DFT results

* Ni(CH3N(CH2)CH2CH(CH3)O)(dmap) adsorbed on Ni-terminated δ-Ni2Si(100) (axes b < a < c), dmap: 1-dimethylamino-2-propoxide: rev-vdW-DF2 (remark: this method missed its lab check) formation energy E_f with respect to solid nickel and gaseous CH4, NH3, H2O and H2 6.90 eV